Simulation summary

1. hydroxylated monoclinic ZrO2(-111), with 4.5 bridging OH per nm², surface Zr atom (bonded to 6 O, and to N of the adsorbate; 1.5 Å below the adsorbate-free surface's top heavy atom) beside intact adsorbed NMe3, coverage 0.75 per nm²: r2SCAN ΔSCF on r2SCAN+rVV10 geometries (remark: its lab check passed, but had no case like this; less sure for a transition metal in a compound) zirconium 3d5/2 core-electron binding energy shift (ΔCEBE) from the same level in the substrate -0.20 eV, initial-state Zr 3d5/2 chemical shift referenced to the substrate signal -0.26 eV, relaxation contribution to the Zr 3d5/2 chemical shift with respect to the substrate peak 0.06 eV